DFT results

clean (111) surface of rhodium, surface Rh atom (bonded to 9 Rh, and to S of the adsorbate; 0.1 Å above the adsorbate-free surface's top heavy atom; one of 2 alike) beside intact adsorbed SF4, coverage 1.01 per nm² / r2SCAN+rVV10 / d_min(Rh–Rh) 2.67 angstrom / largest bonded Rh–Rh distance 2.74 angstrom / r(Rh_surf–S_ads) 2.32 angstrom